We ran DFT-r2SCAN on BaReO3(110) surface (Pm-3m) and found that its E_surf is 1.4 J/m2.
When calcite CaCO3 (R-3c) is calculated with DFT-r2SCAN, the ρ_calc is 2.72 g/cm3, the signed distance to the hull of all other phases (positive above) is -221 meV/atom and the cohesive energy is 6.06 eV atom⁻¹. In the lab, it shows a density of 2.715 g/cm³ (calcite) and a cohesive energy of 5.9062 eV per atom (298.15 K, enthalpy of atomisation at 298 K).
When La4Zn3O4TeSe2S2 (I-4m2) is calculated with HSEsol, the calculated lowest direct bandgap is 2.15 eV and the ρ_calc is 5.89 g/cm3.
We ran DD-r2SCANH with spin-orbit coupling on Re3TcGa2Al2Si4 (P4mm) and found that its calculated E_gap is 0.7 eV.
We ran DFT-r2SCAN on Mn40Fe15P (P1) and found that its calculated E_gap is 0.0 eV.
We ran DFT-r2SCAN on Co4Sc3Cr2V3O16 (P2) and found that its bulk modulus B is 180 GPa.
When AgZnGaTe3(010) surface (Cm) is calculated with r2SCAN+rVV10, the E_surf is 0.4 J/m2.
When LaTe3 (P21/m) is calculated with r2SCAN+D4, the volume is 36 Å³/atom.